Calculated properties

initially unpassivated, dimerized silicon (100) in the buckled p(2×2) structure, after adsorbing 3.4 fluorine atoms per nm², removal of one surface atom as SiF(g), in-plane supercell area: 1.18 nm2 by RPBE//r2SCAN+rVV10 (remark: not checked against measurements; an upper bound) => energy of removal at the most favourable site found, using surface ligands where any are needed 5.23 eV
monoclinic zirconium oxide, substitutional magnesium on the zirconium site, charge -1, spin 1/2, about C1 symmetry, nucleus: Zr with 7 O at 2.05 to 2.25 Å, 2.25 Å from the atom with the most spin by DD-PBE0 on HSE06 geometries (remark: this charge is never the stable one) => quadrupole interaction constant eQV_zz/h for zirconium-91 -28.8 MHz, atomic spin population (Voronoi partitioning) -0.013 electrons
fcc Cu(111) / fcc Rh(111) interface, most stable of 3 small trial structures, stack order bottom-up, domain matching of 13:12 surface cells, strains within 1.1%, 16° in-plane rotation between close-packed directions, random site exchange of ~25% of atoms between the two interfacial planes by PBEsol + Landauer transport (remark: the same calculation in r2SCAN missed its lab check on sharp joins of pure metals; the mixing is imposed, and needn't be stable) => resistance–area product (RA) 0.648 fΩ m², R̄ (incident from bottom Cu) 31.9 %, mean reflection coefficient for electrons arriving from the top Rh layer 66.1 %, G/A (Landauer) 0.7566 ×10¹⁵ S/m²
orthorhombic scandium monosilicide (Cmcm), hop of a host Sc atom into an adjacent Sc vacancy, jump vector (0, 0.28, -0.5) in fractional coordinates, jump length 3.31 Å by PBEsol + a wind-force scattering model (remark: the same calculation in r2SCAN missed its lab check; its sign is often wrong in transition metals) => wind effective valence times resistivity, K, with the current parallel to the atomic jump (negative sign for a wind force along the electron flow) -136 micro-ohm cm
cubic titanium monocarbide (Fm-3m), substitutional tungsten on the titanium site, rich limits from the elemental reference phases or the onset of spontaneous vacancy formation, neglecting secondary compound phases by RPBE on r2SCAN geometries (remark: not checked against measurements) => heat of solution of bulk tungsten at the Ti-rich limit -0.47 eV, heat of solution of bulk tungsten at the C-rich limit -0.97 eV
orthorhombic titanium disilicide (Fddd), native silicon interstitial, a < b < c axis setting by RPBE + transition-state theory with r2SCAN vibrations (remark: the same calculation in r2SCAN missed its lab check on diffusion in compounds) => log10 Dd ∥ b (defect diffusivity in cm²/s, T = 300 °C) -5.2
beta-gallia, vacancy on the O sublattice, three-coordinate oxygen site (two Ga_tet neighbors), defect charge +2, electron–phonon scattering not included, 1 × 10²⁰ defects per cm³ by HSE06 (partly with r2SCAN force constants) + T-matrix and Boltzmann transport (remark: the same calculation in r2SCAN missed its lab check on dopants that give free carriers; the defect's scattering is probably a little low; a lower structure may have been missed; this charge state may not be the stable one) => mean phonon-defect scattering rate τ⁻¹ at a frequency of 1.5 THz 4.7 ns⁻¹, mean phonon-defect scattering rate τ⁻¹ at a frequency of 2 THz 63 ns⁻¹, mean phonon-defect scattering rate τ⁻¹ at a frequency of 3 THz 65 ns⁻¹, mean phonon-defect scattering rate τ⁻¹ at a frequency of 4 THz 120 ns⁻¹, mean phonon-defect scattering rate τ⁻¹ at a frequency of 6 THz 120 ns⁻¹
AlFI2* dissociation to AlI2* + F* on the RhAl(110) surface exposing both Al and Rh by harmonic transition-state theory on rev-vdW-DF2 (remark: this method missed its lab check on barriers; a pose with a barely broken bond is lower; only an estimate, as no saddle converged) => log10 kb (s⁻¹ per site, unit coverages) at 300 °C 11.5
alpha-quartz silicon dioxide (P3_221), pair made of an interstitial copper atom and substitutional nitrogen on the oxygen site, charge +1, spin 1/2, about C1 symmetry, nucleus: O with 2 Si at 1.64 to 1.67 Å and 1 Cu at 2.20 Å, 2.2 Å from the atom with the most spin by hybrid DFT (HSE06) (remark: the sign means little, as η is near 1) => oxygen-17 quadrupole coupling constant (QCC) -4.76 MHz, asymmetry of the EFG tensor 1
amorphous InGaZnO4, 10 non-hydroxyl O atoms (those within 4 Å of the defect) at interstitial H (charge +1; as a hydroxyl; nearest metals Ga at 2.4 Å, In at 2.6 Å, Ga at 2.8 Å, Ga at 2.9 Å and Zn at 3.0 Å) by DFT (r2SCAN) (remark: not checked against measurements; a learned potential made the glass; includes a lasting rearrangement of the glass; without the cell's charged background, about 0.2 eV higher per unit of positive charge) => mean initial-state O 1s core-level shift (CLS) in binding energy vs. the same atoms without the defect 0.16 eV
monoclinic ordered Ga0.125Al0.875N (Cm), substitutional hafnium on the gallium site, atomically ordered alloy by DD-RSH-CAM => closest hafnium–nitrogen distance, charge state +1 2.01 angstrom, Hf off-site displacement, q = +1 0.06 angstrom, closest hafnium–nitrogen distance, charge state 0 2.03 angstrom, Hf off-site displacement, q = 0 0.13 angstrom, closest hafnium–nitrogen distance, charge state -1 2.05 angstrom, Hf off-site displacement, q = -1 0.28 angstrom
Ta (Im-3m), W migration by the vacancy mechanism, path: the lowest for long-range travel, on Ta's site, paired with a vacancy of Ta by DFT-PBEsol => activation energy for migration 1.45 eV